Simulation summary

At the HSE06 level, substitutional Cd on the C site (CdC) in 4H-SiC (lattice site of multiplicity 2 and Wyckoff letter b, bonded to 4 Si, bond lengths averaging 1.88 Å) shows a Cd–Si nearest-neighbour bond length for charge -2 of 2.23 Å and a Cd dopant offset from the lattice site at q = -2 of 0.01 Å. At the HSE06 level, substitutional Cd (CdSi) in diamond cubic Si shows a Cd–Si nearest-neighbour bond length for charge +1 of 2.48 Å, a Cd dopant offset from the lattice site at q = +1 of 0.09 Å, a Cd–Si nearest-neighbour bond length for charge 0 of 2.45 Å, a Cd dopant offset from the lattice site at q = 0 of 0.08 Å, a Cd–Si nearest-neighbour bond length for charge -1 of 2.45 Å and a Cd dopant offset from the lattice site at q = -1 of 0.05 Å.